First-principles data

| Formula | Symmetry | Theory | Computed Eg [eV] |
|---|---|---|---|
| NaNbSe2 | P63/mmc | HSE06@PBE | 0.84 |